{"formula": "α-cristobalite SiO2(101) surface with 4.9 single silanol groups per nm²", "case": "those unreacted O-H bonds that were held in place (5 per cell) around the step O-H* + Si(nPr)Cl3 → O-Si(nPr)Cl2* + HCl, 1.6 nm² per periodic cell", "xc": "finite-field PBEsol", "remark": "not checked against measurements; each bond is taken as a local mode", "total infrared stretching intensity before the reaction step, polarised perpendicular to the surface [km/mol]": 35}